Simulation summary

crystal & case & functional & remark & result \\
\hline
otherwise H-saturated Si(001)(2×1) & reaction SiH3* → SiH* + H2(g) (elimination from an adsorbed fragment; the group's H leaves with one of its own H atoms) at the two atoms of one dimer (Ge-SiH3 and Ge-H), 2.36 nm² cell & transition-state theory on RPBE//r2SCAN+rVV10 & not checked against measurements & log10 k (k in s⁻¹) at 400 °C -2.0; log10 k (k in s⁻¹) at 600 °C 1.5; log10 k (k in s⁻¹) at 800 °C 3.8; log10 k (k in s⁻¹) at 1000 °C 5.3 \\
NiAl(110) (clean surface) & C atom (bonded to 2 H, C and S) of intact adsorbed BuSH, coverage 1.08 per nm² & r2SCAN+rVV10 & - & minimum bond distance r_min(C–H) 1.09 Å; longest C–H bond length 1.10 Å; C–C bond length 1.52 Å; bonded C–S distance 1.84 Å; height above the topmost non-hydrogen atom of the adsorbate-free surface 3.2 Å \\
TiN(100) (clean surface) & - & PBEsol ΔSCF on r2SCAN+rVV10 geometries & its lab check passed, but had no case like this & bulk N 1s binding energy (interior line, referenced to the Fermi level, calibrated to one measured line) 397.43 eV \\
reaction Rh(C2H4)2(acac)(g) + 43/4 O2(g) → Rh(s) + 7 CO2(g) + 2 CO(g) + 15/2 H2O(g) & acac: acetylacetonate & ωB97M-V with measured sublimation enthalpies & this method missed its lab check & reaction enthalpy at 298 K -46.18 eV \\
a-In–Ga–Zn–O with cation ratio In:Ga:Zn = 5:1:6 & O atom (bonded to 3 In and 1 Zn; to 2 In and 1 Zn without the defect; 2.98 Å from the defect) at interstitial H (charge +1; as a hydroxyl; nearest metals Zn at 2.5 Å, In at 2.6 Å, In at 2.7 Å, In at 3.1 Å and Ga at 3.2 Å) & DFT-r2SCAN & not checked against measurements; a learned potential made the glass; without the cell's charged background, about 0.2 eV higher per unit of positive charge; with the core hole its sign may differ & O 1s XPS binding energy shift (initial-state approximation) referenced to the mean of all O sites in the defect-free film 0.15 eV; initial-state chemical shift of the O 1s XPS binding energy from the same atom's defect-free value 0.42 eV \\
bare (0001) face of ruthenium & reaction Ru(EtCp)2 → C14H17Ru* + H* (by C-H scission; Ru(EtCp)2 = bis(ethylcyclopentadienyl)ruthenium) at a full inhibitor layer of diethyl disulfide (bound by Et2S2 → 2 C2H5S*; 2.5 per nm²), less one molecule per cell,, 1.57 nm² cell & r2SCAN+rVV10 & - & Bader charge on the reacting C atom in the transition state -0.24 e; Bader charge on the reacting H atom in the transition state -0.03 e \\
rock salt-type GaN:Y (16.7% of cations) & stress-free, one quasi-random Ga40Y8N48 cell & r2SCAN+rVV10 & - & volume per cation 21.64 Å^3 \\
free pair of neutral chromium and iron atoms & lowest electronic state found, classical scattering by the repulsive part of the potential, by centre-of-mass energy & scalar-relativistic CCSD(T) & not checked against measurements; less sure, as one determinant describes the pair poorly & diffusion cross-section Q⁽¹⁾ at E = 100 eV 2.84 Å²; diffusion cross-section Q⁽¹⁾ at E = 300 eV 1.79 Å²; diffusion cross-section Q⁽¹⁾ at E = 1000 eV 0.995 Å²; diffusion cross-section Q⁽¹⁾ at E = 3000 eV 0.521 Å² \\
CH₃C/HfN(100), Hf/N-terminated surface & 1.03 nm² cell & rev-vdW-DF2 & the program warned about an electronic state & work function Φ at 1.0 nm⁻² 2.94 eV; average Bader charge per adsorbate at a coverage of 1.0 nm⁻² -0.59 e; work function Φ at 1.9 nm⁻² 3.00 eV; average Bader charge per adsorbate at a coverage of 1.9 nm⁻² -0.57 e; work function Φ at 2.9 nm⁻² 3.03 eV; average Bader charge per adsorbate at a coverage of 2.9 nm⁻² -0.57 e \\
formation of 2 H* from surface-bound H₂ on the (321) facet of Mo with SiCl already adsorbed at an areal density of 5.4 nm⁻² & 1.11 nm² cell & rev-vdW-DF2 & this method missed its lab check on clean surfaces' barriers; the layer is metastable & E_TS relative to the gas-phase reactant -0.24 eV; ΔE_a,app (covered − clean), with gas-phase reference states 0.17 eV \\
adsorbed layer of CO on Si-terminated MnP-type RhSi(011), indexed with b < a < c & 1.58 nm² cell & rev-vdW-DF2 & not checked against measurements; at best metastable in rev-vdW-DF2 & average adsorption energy per adsorbate at a coverage of 12.6 nm⁻² (negative if bound) -0.71 eV \\
Ir(111) at zero adsorbate coverage & removal of one surface atom as Ir(g), 0.76 nm² cell & r2SCAN+rVV10 & not checked against measurements; an upper bound & energy of removal at the most favourable site found, using surface ligands where any are needed 9.39 eV \\